Simulation summary

| formula | system | method | remark | BE(Al 2p3/2) relative to E_vac of the surface prior to adsorption (single-line experimental calibration) [eV] |
|---|---|---|---|---|
| bare a-Al2O3 surface | surface Al atom (bonded to 5 O; 2.4 Å below the adsorbate-free surface's top heavy atom) beside reacted AlMe3 (split into C2H6Al (on Al and O) and CH3 (on Al)), coverage 0.90 per nm² | HSE06 ΔSCF on r²SCAN+rVV10 geometries | its lab check passed, but had no case like this; one small patch, and a learned potential made the glass; its calibration, in a metal, may not carry over; other products may be lower | 79.96 |